RbVS₂ [#15] | r2SCAN+rVV10 | heat of formation: -1.31 eV atom⁻¹
zirconia (ZrO₂) [#84] | GGA-PBE | heat of formation: -3.27 eV atom⁻¹; vs experiment: ZrO2 (phase not stated): formation enthalpy -1090 kJ/mol, or -3.78 eV/atom (298 K)
MgZrIrGa [#216] | r²SCAN | heat of formation: -0.64 eV atom⁻¹
HgGeTeO6 [P312] | r²SCAN | heat of formation: -1.17 eV atom⁻¹